| Compound | Symmetry | Case | Method | r_min(Ce–Si), charge state q = +1 [angstrom] | off-center displacement of Ce (charge state +1) [angstrom] | r_min(Ce–Si), charge state q = -1 [angstrom] | off-center displacement of Ce (charge state -1) [angstrom] |
|---|---|---|---|---|---|---|---|
| tetragonal GeSi3 | No. 115 | Ce dopant on a Ge site, ordered alloy | r2SCAN meta-GGA | 2.72 | 1.03 | 2.80 | 1.03 |